Computed values

[r²SCAN + a Boltzmann size-effect model] Pd₂B (space group Pnnm), (110) single crystal, transport along [001], fully diffuse surface scattering (p = 0) (remark: not checked against measurements; its bulk resistivity comes from a calculation that missed its lab check): 295 K resistivity of a 5 nm-thick film = 52.4 μΩ·cm, 295 K resistivity of a 10 nm-thick film = 37.5 μΩ·cm, 295 K resistivity of a 20 nm-thick film = 29.8 μΩ·cm
[rev-vdW-DF2 on r²SCAN+rVV10 geometries] isolated Na atom on defective free-standing ML 1T-PtSe₂ (one V_Se, upper Se sublayer) (remark: the same calculation in r2SCAN+rVV10 missed its lab check): binding energy at the most stable site, relative to the free atom (positive = bound) = 2.26 eV, transition-state energy for penetration relative to the free atom = 0.57 eV, relative energy of the deepest site (zero: adatom on pristine sheet) = -0.77 eV, transition-state energy of through-layer migration, adatom on the pristine layer as reference = 2.06 eV
[ωB97M(2)//PBE0-D3(BJ)] the gas-phase reaction Ta(iPr)Cl4 → TaHCl4 + propene (remark: not checked against measurements): reaction enthalpy at 298 K = 114.0 kJ/mol
[PBE0-D3(BJ)/SMD//B3LYP-D4 with 12 explicit outer waters] reaction of [Ir(NH₃)(H₂O)₅]³⁺ with NH₃ in water to yield [Ir(NH₃)₂(H₂O)₄]³⁺ and H₂O (remark: the same calculation in ωB97M-V/SMD missed its lab check; the method's mean absolute error on like measurements is 2.2 log units): lg K for complex formation at 25 °C = 11.2
[DD-RSH-CAM] zinc-blende GeSi (space group F-43m), Ba on Si's site: nearest-neighbor Ba-Ge distance (charge state 0) = 2.86 Å, Δr(Ba) from the lattice site, q = 0 = 1.29 Å, nearest-neighbor Ba-Ge distance (charge state -1) = 3.02 Å, Δr(Ba) from the lattice site, q = -1 = 1.30 Å, nearest-neighbor Ba-Ge distance (charge state -2) = 3.08 Å, Δr(Ba) from the lattice site, q = -2 = 1.31 Å
[harmonic transition-state theory on r²SCAN+rVV10//rev-vdW-DF2] dissociation step *CCCC → *CCC + *C on the (111) facet of Ir (remark: the same calculation in rev-vdW-DF2 missed its lab check on barriers): log10 of the forward rate constant in s⁻¹ at 200 °C = 2.6, log10 of the forward rate constant in s⁻¹ at 300 °C = 4.4, log10 of the forward rate constant in s⁻¹ at 400 °C = 5.8, log10 of the reverse rate constant in s⁻¹ at 300 °C, per site at unit coverages = -1.0
[HSE06-D3(BJ)//r²SCAN+rVV10] amorphous SiO2 with 4.1 OH per nm², carrying the product of O-H* + RuCp2 → O-Ru(C5H5)* + CpH, reaction Ru(C5H5)* + H2 → RuH* + CpH, 1.45 nm² periodic slab model (remark: not checked against measurements; one patch of a glass that a learned potential made; the precursor's own reaction is doubtful; the slab has a lower form): ΔE_rxn (separated reactants → adsorbed products) = 0.12 eV, E(separated products) − E(separated reactants) = 3.87 eV, reaction energy from the separated reactants to the separated products, with the surface annealed = 2.49 eV, energy required to desorb the gaseous product = 3.75 eV
[HSE06 on r²SCAN geometries] an extra Cu atom in amorphous AlN, Fermi level at mid-gap (remark: not checked against measurements; a learned potential made the glass): most stable charge state = 1 e